rutile VO2 was studied in PET-OMat-S (machine-learned potential) (remark: doubtful: it relaxed to a cell whose proportions differ from the given one's by over 8%), where its elastic stiffness constant C44 equals 116.8 GPa and its ν (Hill average) equals 0.286.
Li8TiO6 (P6_3cm, #185) was studied in HSE06, where its computed band gap E_g equals 6.02 eV.